DFT results

Calculations on Mg2VPN4 in Fmm2 with vdW-DF-C09 yield a magnetic moment per atom of 0.00 μB/atom.
Calculations on La2MnAlSe6 in Fm-3m with r2SCAN yield a magnetic moment per atom of 0.40 μB/atom.
Calculations on NiCu in Pm-3m with r²SCAN+SOC yield a magnetic moment per atom of 0.12 μB/atom.
Calculations on MnNiGa4 in P4/mmm with SCAN yield a magnetic moment per atom of 0.55 μB/atom.